Simulation summary

B3 ZnO (10 GPa) was studied in WC, where its directionally averaged hole effective mass (harmonic mean) equals 0.381 m0. Experiment gives ZnO (wurtzite, P63mc) at ambient pressure a hole mass of 0.59 m_e (single value). Within DFT-PBE, YCuO2 in R-3m (on the lattice of LaCuO2) is found to have a computed direct gap Eg,dir of 2.433 eV.